Simulation summary

crystal & system & functional & remark & O 1s binding energy shift relative to the average inside the amorphous SiO2 [eV] \\
\hline
SiO2/Si(001) (model 4) & O atom (bonded to 2 Si at 1.61 to 1.63 Å with an angle of 139°; 6.5 Å into the amorphous SiO2 from the interface) in a stack & HSE06 ΔSCF & atoms' shifts narrowly missed their lab check; one small model of the interface & 0.04 \\